tetragonal CuInSn₂P₄ (I4̄, #82), strained +1.2% in shear between [100] and [001] by PBEsol => energy relative to the unstrained structure 0.516 meV/atom, tangential stress 0.600 GPa
1T-SnSe2 (P-3m1), +1.5% uniaxial strain along [11-20], other dimensions held by PBE+D3 => energy relative to the unstrained structure 1.820 meV/atom, uniaxial stress (tension positive) 1.419 GPa
hexagonal B₂NSb (P6̄m2, #187) by LDA => volume per atom 15 Å3/atom
monoclinic TiSn₂SiO₈ (C2/m, #12) by MACE-MPA-0 (machine-learned potential) => volume per atom 11 Å3/atom